| crystal | theory | shortest adatom–Au bond length at the global-minimum site [Å] | z_ad − z_top(clean) at the lowest-energy site [Å] | net atomic charge from Bader analysis at the most stable site [e] | adatom local spin magnetic moment, magnitude, by Hirshfeld analysis at the energetically most favorable site [Bohr magnetons] | E_hcp − E_fcc [eV] |
|---|---|---|---|---|---|---|
| single Ag atom adsorbed on Au(111) at a biaxial strain of −1.5% | r2SCAN+rVV10 | 2.71 | 2.11 | 0.27 | 0.00 | 0.006 |